* tetragonal PaPt$_{5}$Si (P4/mmm): r2SCAN meta-GGA energy of formation -0.9 eV per atom
* rhombohedral BaZn$_{7}$Pd$_{8}$F$_{48}$ (R$\bar{3}$): r2SCAN0 energy of formation -2.0 eV per atom
* Li3AlVS4 (P21/m): r2SCAN+rVV10 energy of formation -1.3 eV per atom
* cubic Sc$_{2}$CoRu (Fm$\bar{3}$m): r2SCAN meta-GGA energy of formation -0.4 eV per atom
* tetragonal Sc$_{4}$Zr$_{2}$Ti$_{3}$Al$_{19}$ (P4/mmm): r2SCAN meta-GGA energy of formation -0.5 eV per atom
* Y2Mg3ONSe3Br (P21/m): r2SCAN+rVV10 energy of formation -2.0 eV per atom
* tetragonal BaSrCaH$_{4}$Cl$_{2}$ (P4/nmm): r2SCAN meta-GGA energy of formation -1.4 eV per atom
* trigonal Ni$_{2}$Cu$_{5}$Sn$_{4}$Sb$_{4}$ (P$\bar{3}$m1): r2SCAN meta-GGA energy of formation 0.0 eV per atom
* rhombohedral Bi$_{6}$SeO$_{12}$ (R$\bar{3}$): r2SCAN meta-GGA energy of formation -1.1 eV per atom
* trigonal Ca$_{15}$PoS$_{14}$ (P$\bar{3}$m1): r2SCAN meta-GGA energy of formation -2.4 eV per atom
* CaYHf8C3N7 (P2/m): r2SCAN meta-GGA energy of formation -1.7 eV per atom
* monoclinic Sn$_{2}$GeO$_{6}$ (P2$_{1}$/c): r2SCAN meta-GGA energy of formation -1.8 eV per atom
* cubic Y$_{4}$Ag$_{3}$F$_{18}$ (I$\bar{4}$3m): r2SCAN meta-GGA energy of formation -3.3 eV per atom
* trigonal Ca$_{5}$LaNi$_{9}$ (P31m): r2SCAN+rVV10 energy of formation -0.1 eV per atom
* ZrGeO3 (C2/c): r2SCAN meta-GGA energy of formation -2.7 eV per atom
* hexagonal Hf$_{6}$OsTe$_{2}$ (P$\bar{6}$2m): DFT (PBEsol) energy of formation -0.5 eV per atom
* triclinic TlMg$_{7}$RhSn$_{15}$O$_{40}$ (P1): HSE06 hybrid DFT energy of formation -1.8 eV per atom
* PdGeTeO6 (P312): r2SCAN meta-GGA energy of formation -1.1 eV per atom
* trigonal SnSb$_{2}$ (P$\bar{3}$m1): r2SCAN+rVV10 energy of formation 0.0 eV per atom
* Ca3WO6 (P21/c): r2SCANh energy of formation -3.0 eV per atom [expt.: formation enthalpy -2933 kJ/mol (298 K)]
* monoclinic Zn$_{2}$Be$_{2}$Se$_{3}$S (C2): r2SCAN meta-GGA energy of formation -0.9 eV per atom
* trigonal Tm$_{2}$ZrN$_{3}$ (P$\bar{3}$m1): r2SCAN meta-GGA energy of formation -2.1 eV per atom
* MgPd4 (P213): r2SCAN meta-GGA energy of formation -0.3 eV per atom
* Ca5Ag2Sb (I4/mcm): r2SCAN+rVV10 energy of formation -0.5 eV per atom